Formula, Symmetry, Case, Method, Calculated bandgap energy [eV], experiment
Cs2NaInI4, P2/m, -, r2SCAN, 3.0, -
ordered Si0.5Ge0.1Sn0.4, I-4m2, 4 GPa, HSE06, 0.8, -
ordered Lu2Se1.5S1.5, Pmc21, -, rev-vdW-DF2, 0.6, -
Ag2LaMg2, I4/mmm, -, HSE06, 0.0, -
Al2LiKSi2, P4mm, -, LDA, 0.0, -
Zn3LiPt2Zr3, P-62m, -, HSE06, 0.0, -
Al2Ga2As3Sb, Cmm2, "+3% uniaxial deformation along [010], cell otherwise fixed", MN15, 2.1, -
B4 MgSe, -, "biaxial ε_∥ = +2.4%, (10-10) plane", GW (G0W0 from r2SCAN), 4.3, "unstrained MgSe (zincblende, F-43m): band gap = 4.0 eV"
CdNi2Si2, I4/mmm, -, HISS, 0.0, -
Sn2CaBaTe4, P2/m, -, HSE06, 1.5, -
Ge2Si3C2, R3m, -, PBEsol, 0.0, -
Cs2HgGeSe4, I-42m, "-3.6% uniaxial strain along [110], other dimensions held", HSE06, 2.5, -